## ThNb3O9 (P21/m)
r2SCAN results
electric field gradient (EFG) V$_{zz}$ at thorium nuclei: 34.8 ×10²¹ V/m²
electric field gradient asymmetry η at the thorium nucleus: 0.07
magnitude of C$_{Q}$(Th): 2614 MHz
frequency of the uppermost Th NQR line: 783 MHz

## MoTl$_{2}$OF$_{5}$ (I4mm, tetragonal)
r2SCAN+U+rVV10 results
electric field gradient (EFG) V$_{zz}$ at thallium nuclei: -0.81 ×10²¹ V/m²
electric field gradient asymmetry η at the thallium nucleus: 0.19
electric field gradient (EFG) V$_{zz}$ at molybdenum nuclei: -1.79 ×10²¹ V/m²
electric field gradient asymmetry η at the molybdenum nucleus: 0.00
magnitude of C$_{Q}$(Mo): 0.951 MHz
frequency of the uppermost Mo NQR line: 0.285 MHz

## CaMg4V3O12 (Cc)
r2SCAN+U results
electric field gradient (EFG) V$_{zz}$ at calcium nuclei: 1.78 ×10²¹ V/m²
electric field gradient asymmetry η at the calcium nucleus: 0.46
magnitude of C$_{Q}$(Ca): 1.75 MHz
frequency of the uppermost Ca NQR line: 0.368 MHz

## Ge$_{2}$SiS$_{4}$ (P2$_{1}$/c, monoclinic)
r2SCAN+rVV10 results
electric field gradient (EFG) V$_{zz}$ at silicon nuclei: -1.95 ×10²¹ V/m²
electric field gradient asymmetry η at the silicon nucleus: 0.70

## CrMo$_{5}$Ta$_{6}$ (Immm, orthorhombic)
r2SCAN results
electric field gradient (EFG) V$_{zz}$ at chromium nuclei: 0.53 ×10²¹ V/m²
electric field gradient asymmetry η at the chromium nucleus: 0.31
magnitude of C$_{Q}$(Cr): 1.91 MHz
frequency of the uppermost Cr NQR line: 0.971 MHz

## C$_{3}$H$_{9}$Cl$_{4}$SSb (C2/c, monoclinic)
r2SCAN+rVV10 results
electric field gradient (EFG) V$_{zz}$ at antimony nuclei: -17.5 ×10²¹ V/m²
electric field gradient asymmetry η at the antimony nucleus: 0.22
magnitude of C$_{Q}$(Sb): 230 MHz
frequency of the uppermost Sb NQR line: 68.4 MHz
electric field gradient (EFG) V$_{zz}$ at sulfur nuclei: -18.6 ×10²¹ V/m²
electric field gradient asymmetry η at the sulfur nucleus: 0.01

## Ni2IrSb (P4/mmm)
r2SCAN results
electric field gradient (EFG) V$_{zz}$ at nickel nuclei: -3.93 ×10²¹ V/m²
electric field gradient asymmetry η at the nickel nucleus: 0.69
magnitude of C$_{Q}$(Ni): 15.4 MHz
frequency of the uppermost Ni NQR line: 8.29 MHz
electric field gradient (EFG) V$_{zz}$ at antimony nuclei: 4.28 ×10²¹ V/m²
electric field gradient asymmetry η at the antimony nucleus: 0.00

## Rb3KCaCl6 (R-3c)
r2SCAN+rVV10 results
electric field gradient (EFG) V$_{zz}$ at rubidium nuclei: -1.42 ×10²¹ V/m²
electric field gradient asymmetry η at the rubidium nucleus: 0.74
magnitude of C$_{Q}$(Rb): 4.58 MHz
frequency of the uppermost Rb NQR line: 2.49 MHz
electric field gradient (EFG) V$_{zz}$ at potassium nuclei: -1.72 ×10²¹ V/m²
electric field gradient asymmetry η at the potassium nucleus: 0.00

## HfZr2Fe2Pd2As4 (Pm)
r2SCAN results
electric field gradient (EFG) V$_{zz}$ at hafnium nuclei: -11.7 ×10²¹ V/m²
electric field gradient asymmetry η at the hafnium nucleus: 0.96
magnitude of C$_{Q}$(Hf): 951 MHz
frequency of the uppermost Hf NQR line: 183 MHz

## Cr$_{3}$In$_{2}$F$_{8}$ (P-1, triclinic)
r2SCAN+U+rVV10 results
electric field gradient (EFG) V$_{zz}$ at indium nuclei: -10.0 ×10²¹ V/m²
electric field gradient asymmetry η at the indium nucleus: 0.17
magnitude of C$_{Q}$(In): 187 MHz
frequency of the uppermost In NQR line: 31.1 MHz

## NbAcLiN$_{3}$ (C2/c, monoclinic)
r2SCAN results
electric field gradient (EFG) V$_{zz}$ at niobium nuclei: 4.92 ×10²¹ V/m²
electric field gradient asymmetry η at the niobium nucleus: 0.54
magnitude of C$_{Q}$(Nb): 38.1 MHz
frequency of the uppermost Nb NQR line: 6.20 MHz

## CePb2K3Se6 (C2/m, monoclinic)
r2SCAN+rVV10 results
electric field gradient (EFG) V$_{zz}$ at lead nuclei: 0.29 ×10²¹ V/m²
electric field gradient asymmetry η at the lead nucleus: 0.43

## yttrium pentaphosphide (P2$_{1}$/m, monoclinic)
r2SCAN results
electric field gradient (EFG) V$_{zz}$ at yttrium nuclei: 5.40 ×10²¹ V/m²
electric field gradient asymmetry η at the yttrium nucleus: 0.32

## Cd$_{2}$BaSb$_{2}$ (P-3m1, trigonal)
r2SCAN+rVV10 results
electric field gradient (EFG) V$_{zz}$ at barium nuclei: 0.00 ×10²¹ V/m²
electric field gradient (EFG) V$_{zz}$ at cadmium nuclei: 1.48 ×10²¹ V/m²
electric field gradient asymmetry η at the cadmium nucleus: 0.00
electric field gradient (EFG) V$_{zz}$ at antimony nuclei: -4.68 ×10²¹ V/m²
electric field gradient asymmetry η at the antimony nucleus: 0.00
magnitude of C$_{Q}$(Sb): 61.5 MHz

## SnZr$_{2}$Sb$_{2}$ (P4/mbm, tetragonal)
r2SCAN results
electric field gradient (EFG) V$_{zz}$ at zirconium nuclei: 2.56 ×10²¹ V/m²
electric field gradient asymmetry η at the zirconium nucleus: 0.76
magnitude of C$_{Q}$(Zr): 10.9 MHz
frequency of the uppermost Zr NQR line: 3.00 MHz
electric field gradient (EFG) V$_{zz}$ at tin nuclei: 50.3 ×10²¹ V/m²
electric field gradient asymmetry η at the tin nucleus: 0.00

## Pd6AuAl2 (C2/m)
r2SCAN results
electric field gradient (EFG) V$_{zz}$ at aluminum nuclei: 1.09 ×10²¹ V/m²
electric field gradient asymmetry η at the aluminum nucleus: 0.32
magnitude of C$_{Q}$(Al): 3.87 MHz
frequency of the uppermost Al NQR line: 1.14 MHz

## CaCu3Al2 (Cmmm)
r2SCAN results
electric field gradient (EFG) V$_{zz}$ at calcium nuclei: 1.77 ×10²¹ V/m²
electric field gradient asymmetry η at the calcium nucleus: 0.30
magnitude of C$_{Q}$(Ca): 1.75 MHz
frequency of the uppermost Ca NQR line: 0.371 MHz
electric field gradient (EFG) V$_{zz}$ at aluminum nuclei: 1.19 ×10²¹ V/m²
electric field gradient asymmetry η at the aluminum nucleus: 0.61

## AgRu$_{3}$Sc$_{4}$ (P4/mmm, tetragonal)
r2SCAN results
electric field gradient (EFG) V$_{zz}$ at scandium nuclei: -1.14 ×10²¹ V/m²
electric field gradient asymmetry η at the scandium nucleus: 0.94
magnitude of C$_{Q}$(Sc): 6.05 MHz
frequency of the uppermost Sc NQR line: 1.17 MHz
electric field gradient (EFG) V$_{zz}$ at silver nuclei: 1.48 ×10²¹ V/m²
electric field gradient asymmetry η at the silver nucleus: 0.00

## Cr$_{2}$K$_{2}$HAsO$_{10}$ (P3$_{2}$, trigonal)
r2SCAN results
electric field gradient (EFG) V$_{zz}$ at hydrogen nuclei: 2.21 ×10²¹ V/m²
electric field gradient asymmetry η at the hydrogen nucleus: 0.18
magnitude of C$_{Q}$(H): 0.153 MHz
frequency of the uppermost H NQR line: 0.121 MHz
electric field gradient (EFG) V$_{zz}$ at arsenic nuclei: -10.8 ×10²¹ V/m²
electric field gradient asymmetry η at the arsenic nucleus: 0.13

## LuSrIO$_{6}$ (P-31c, trigonal)
r2SCAN results
electric field gradient (EFG) V$_{zz}$ at oxygen nuclei: 14.0 ×10²¹ V/m²
electric field gradient asymmetry η at the oxygen nucleus: 0.10
magnitude of C$_{Q}$(O): 8.64 MHz
frequency of the uppermost O NQR line: 2.59 MHz

## Na3MnSiO4(BO3) (P21/m)
r2SCAN+U results
electric field gradient (EFG) V$_{zz}$ at manganese nuclei: 1.50 ×10²¹ V/m²
electric field gradient asymmetry η at the manganese nucleus: 0.79
magnitude of C$_{Q}$(Mn): 11.9 MHz
frequency of the uppermost Mn NQR line: 3.27 MHz
electric field gradient (EFG) V$_{zz}$ at silicon nuclei: -0.44 ×10²¹ V/m²
electric field gradient asymmetry η at the silicon nucleus: 0.05

## CuFrO$_{2}$ (Cmcm, orthorhombic)
r2SCAN results
electric field gradient (EFG) V$_{zz}$ at francium nuclei: 16.8 ×10²¹ V/m²
electric field gradient asymmetry η at the francium nucleus: 0.82
electric field gradient (EFG) V$_{zz}$ at copper nuclei: -9.98 ×10²¹ V/m²
electric field gradient asymmetry η at the copper nucleus: 0.23
magnitude of C$_{Q}$(Cu): 53.1 MHz
frequency of the uppermost Cu NQR line: 26.8 MHz

## Zn$_{9}$Ag$_{2}$Ca$_{3}$ (Immm, orthorhombic)
r2SCAN results
electric field gradient (EFG) V$_{zz}$ at silver nuclei: 7.64 ×10²¹ V/m²
electric field gradient asymmetry η at the silver nucleus: 0.41

## SnCuCa (Pnma, orthorhombic)
r2SCAN results
electric field gradient (EFG) V$_{zz}$ at calcium nuclei: 0.56 ×10²¹ V/m²
electric field gradient asymmetry η at the calcium nucleus: 0.27
magnitude of C$_{Q}$(Ca): 0.549 MHz
frequency of the uppermost Ca NQR line: 0.117 MHz
electric field gradient (EFG) V$_{zz}$ at copper nuclei: 2.19 ×10²¹ V/m²
electric field gradient asymmetry η at the copper nucleus: 0.16